[PBEsol on HSE06 geometries] monoclinic HfO2 (P21/c), Sc on Hf's site next to W on Hf's site, charge -1, spin 1, about C1 symmetry, nucleus: Sc with 7 O at 2.07 to 2.35 Å, part of the defect, 3.25 Å from the atom with the most spin: spin-up minus spin-down electron count in the atom's Voronoi cell = 0.006 electrons
[PBEsol on HSE06 geometries] HfZrO4 (Pc), La on Hf's site next to Ta on Hf's site, polar orthorhombic phase, Hf and Zr in alternate (001) planes, charge +1, spin 1/2, about C1 symmetry, nucleus: Hf with 7 O at 2.03 to 2.26 Å, 2.1 Å from the atom with the most spin (remark: a lower, rearranged state exists): spin-up minus spin-down electron count in the atom's Voronoi cell = -0.008 electrons
[DD-PBE0 on HSE06 geometries] beta-silicon carbide, substitutional Sc impurity at the Si site, 3C polytype, charge 0, spin 1/2, about C3v symmetry, nucleus: Si with 4 C at 1.88 to 1.89 Å, 3.57 Å from the atom with the most spin, mean of 3 alike: spin-up minus spin-down electron count in the atom's Voronoi cell = 0.000 electrons
[r2SCAN on HSE06 geometries] monoclinic zirconia, Sc–C defect pair (Sc_Zr–C_O), charge +1, spin 1, on the O site with 3 Zr at a mean 2.09 Å, about C1 symmetry, nucleus: C with 1 O at 1.31 Å, 1 Sc at 2.37 Å and 3 Zr at 2.37 to 2.83 Å, part of the defect and with the most spin: spin-up minus spin-down electron count in the atom's Voronoi cell = 1.179 electrons
[PBEsol on HSE06 geometries] bixbyite yttrium oxide, Zr–Zr defect pair (Zr_Y–Zr_Y), charge -1, spin 1/2, on the Y site with 6 O at a mean 2.28 Å and the Y site with 6 O at a mean 2.28 Å, about C1 symmetry, nucleus: Y with 6 O at 2.25 to 2.36 Å, 3.76 Å from the atom with the most spin: spin-up minus spin-down electron count in the atom's Voronoi cell = 0.067 electrons
[r2SCAN on HSE06 geometries] wurtzite AlN (P63mc), vanadium (V, which isn't a vacancy) on Al's site, charge 0, spin 1, about C3v symmetry, nucleus: V with 4 N at 1.96 to 2.01 Å, part of the defect and with the most spin: spin-up minus spin-down electron count in the atom's Voronoi cell = 1.825 electrons
[r2SCAN on HSE06 geometries] diamond cubic Si (Fd-3m), S on Si's site next to interstitial F, charge 0, spin 1/2, about Cs symmetry, nucleus: Si with 1 S at 2.31 Å and 3 Si at 2.33 to 2.36 Å, with the most spin, mean of 2 alike (remark: probably depends on the cell's size; sensitive to the k-mesh): spin-up minus spin-down electron count in the atom's Voronoi cell = 0.068 electrons
[r2SCAN on HSE06 geometries] rutile SnO2 (P42/mnm), Al on Sn's site next to Sb on Sn's site, charge +1, spin 1/2, about C1 symmetry, nucleus: Sn with 6 O at 2.06 to 2.11 Å, 3.67 Å from the atom with the most spin: spin-up minus spin-down electron count in the atom's Voronoi cell = -0.001 electrons
[HSE06] zinc-blende GaP (F-43m), O on P's site next to S on P's site, charge +1, spin 1/2, about Cs symmetry, nucleus: P with 4 Ga at 2.35 to 2.37 Å, 2.37 Å from the atom with the most spin, mean of 2 alike (remark: this charge is never the stable one): spin-up minus spin-down electron count in the atom's Voronoi cell = 0.082 electrons, PAW-sphere s spin population of the atom = 0.007 electrons, atomic p spin population ρp (PAW sphere) = 0.038 electrons, d contribution to the site's PAW-sphere spin magnetisation = 0.003 electrons
[DD-PBE0 on HSE06 geometries] hexagonal lanthanum oxide (#164), substitutional Sb impurity at the La site, charge +1, spin 1/2, about C3v symmetry, nucleus: La with 7 O at 2.38 to 2.78 Å, 5.3 Å from the atom with the most spin, mean of 3 alike (remark: this charge is never the stable one): spin-up minus spin-down electron count in the atom's Voronoi cell = 0.000 electrons
[r2SCAN on HSE06 geometries] beta-Si3N4 (P63/m), Os on Si's site, charge +2, spin 1, about Cs symmetry, nucleus: Si with 4 N at 1.70 to 1.78 Å, 2.96 Å from the atom with the most spin (remark: the ground state is unsure): spin-up minus spin-down electron count in the atom's Voronoi cell = 0.011 electrons
[r2SCAN on HSE06 geometries] zinc blende SiGe (#216), P–P defect pair (P_Si–P_Ge), an ordered alloy, charge +1, spin 1/2, about C3v symmetry, nucleus: P with 3 Si at 2.30 Å, part of the defect, 2.68 Å from the atom with the most spin: spin-up minus spin-down electron count in the atom's Voronoi cell = 0.287 electrons
[r2SCAN on HSE06 geometries] germanium, W at a substitutional site, at the measured lattice, charge -1, spin 1/2, about D2d symmetry, nucleus: Ge with 1 W at 2.45 Å and 3 Ge at 2.45 to 2.46 Å, 2.45 Å from the atom with the most spin, mean of 4 alike: spin-up minus spin-down electron count in the atom's Voronoi cell = 0.005 electrons
[r2SCAN on HSE06 geometries] carbon (#227), Mg–Be defect pair (Mg_C–Be_C), charge 0, spin 1, about C3v symmetry, nucleus: C with 3 C at 1.49 to 1.51 Å and 1 Mg at 2.00 Å, with the most spin, mean of 3 alike: spin-up minus spin-down electron count in the atom's Voronoi cell = 0.420 electrons
[HSE06] gallium nitride, vacancy–Mn defect pair (V_N–Mn_Ga), charge +2, spin 3/2, about Cs symmetry, nucleus: Mn with 3 N at 1.90 to 1.91 Å, part of the defect and with the most spin (remark: may be spin-contaminated): spin-up minus spin-down electron count in the atom's Voronoi cell = 3.711 electrons, PAW-sphere s spin population of the atom = 0.044 electrons, atomic p spin population ρp (PAW sphere) = 0.030 electrons, d contribution to the site's PAW-sphere spin magnetisation = 3.582 electrons
[HSE06] gallium arsenide, vacancy–Se defect pair (V_Ga–Se_As), charge -1, spin 1/2, about Cs symmetry, nucleus: Se with 3 Ga at 2.48 Å, part of the defect, 3.8 Å from the atom with the most spin (remark: probably depends on the cell's size): spin-up minus spin-down electron count in the atom's Voronoi cell = 0.005 electrons, atomic p spin population ρp (PAW sphere) = 0.003 electrons